{"compound": "bare Cu(111) surface", "system": "reaction CF3C2H4SH → C3H4F3S* + H* (by C-H scission), 0.88 nm² cell", "method": "r2SCAN+rVV10", "q_Bader of the reacting Cu atom at the transition state [e]": 0.16, "q_Bader of the reacting C atom at the transition state [e]": -0.11, "q_Bader of the reacting H atom at the transition state [e]": -0.10}